Calculated properties

## Sn4Pb3GeSe2Te6 in Pm
PET-MAD-S 1.6 (machine-learned potential) results
heat of formation: -0.36 eV atom⁻¹

## IrSF in R3m, I_S defect, substitution level 1/16
PBEsol results
remark: doubtful: it includes the strain energy of another functional's geometry
substitutional energy: 2.97 eV

## MnTe₂S₆ in C2/m, neutral Vac_S defect (next to 1 Mn), 27-atom supercell, referenced to the pure elements
rVV10 results
E_f: 1.06 eV

## Al₆Au₃Co in P3m1, (112̄0)-oriented surface, t_film = 4.2 Å
LDA results
density of electronic states g(E) within roughly 0.2 eV on either side of the Fermi level: 0.516 states/eV per atom

## thortveitite-type Sc₂Ge₂O₇ in C2/m, Cu_Ge defect, substitution level 1/8
HSE06 results
substitutional energy: 7.04 eV

## Sn₆Ni₄Y in I4̄2m, (001)-oriented surface, t_film = 13.9 Å
PBEsol results
density of electronic states g(E) within roughly 0.2 eV on either side of the Fermi level: 0.531 states/eV per atom

## Au₄Cd₄Ba₃ in Immm
r2SCAN results
heat of formation: -0.61 eV atom⁻¹

## IrUSi₃ in I4mm, (100)-oriented surface, t_film = 8.2 Å
MS-PBEl results
density of electronic states g(E) within roughly 0.2 eV on either side of the Fermi level: 0.928 states/eV per atom
spin polarization near the Fermi level: 67.06 %
maximum site-projected spin moment: 2.376 μ_B

## Ni₃RuSi₂ in Pmc2₁
PET-OMat-S (machine-learned potential) results
θD^el: 432.2 K

## HfZrAsP in P-6m2, S substituting for P, 1 in 8
HSE06 results
substitutional energy: 0.02 eV

## Sb₂S₃ in P1̄, Br_S defect (site 1 of 6), substitution level 1/24
HSE06+D3(BJ) results
remark: doubtful: a missing or small moment may come from starting with too little spin, or none
substitutional energy: 0.65 eV

## HgTe in F4̄3m, As_Te defect, 6.25% As doping
LDA results
calculated highest occupied to lowest unoccupied eigenvalue gap: 0.000 eV

## Cd3Zn2SSe4 in Cm, neutral Se interstitial, 30-atom cell, from the pure elements
PET-OMat-S (machine-learned potential) results
E_f: 1.64 eV

## NbSrO₃ in R3̄c, neutral Vac_Nb defect, 40 atoms/cell
PBEsol results
remark: doubtful
density of electronic states g(E) within roughly 0.4 eV on either side of the Fermi level: 0.139 states/eV per atom

## Sn₂Zn₂Eu in P4/nmm
PBEsol results
density of electronic states g(E) within roughly 0.4 eV on either side of the Fermi level: 0.994 states/eV per atom
spin polarization near the Fermi level: 77.45 %
maximum site-projected spin moment: 6.882 μ_B

## Sn3SbBi3 in P-1
TM results
density of electronic states g(E) within roughly 0.4 eV on either side of the Fermi level: 0.554 states/eV per atom

## Cs2MoOCl5 in I4mm, (100) surface, 3.6 Å film
MACE-MPA-0 (machine-learned potential) results
surface energy: 0.15 J/m2

## Be₂Cl₃I in Cm, neutral Vac_Be defect, 36 atoms/cell
DD-r2SCANH results
remark: doubtful
calculated maximum bandgap in the neighbourhood of the Fermi energy: 4.706 eV

## Mo₄BSi in P4/mcc, (101)-oriented surface, t_film = 7.4 Å
HSE06 results
remark: doubtful: it includes the strain energy of another functional's geometry
surface energy: 2.75 J/m2

## IrFeCaP₂ in I4̄m2
HSE06 results
calculated band gap Eg: 0.00 eV

## WSiC₂ in R3m
LDA results
density of electronic states g(E) within roughly 0.4 eV on either side of the Fermi level: 0.420 states/eV per atom

## NaCsPH in P3m1
r2SCAN results
atomic volume: 27.6 Å³ per atom

## ZnLaCa in I4mm, (100)-oriented surface, t_film = 3.6 Å
WC results
remark: doubtful
density of electronic states g(E) within roughly 0.2 eV on either side of the Fermi level: 1.381 states/eV per atom

## GaPdY₂ in P2₁/m, Au_Pd defect, substitution level 1/8
HSE06 results
substitutional energy: 0.24 eV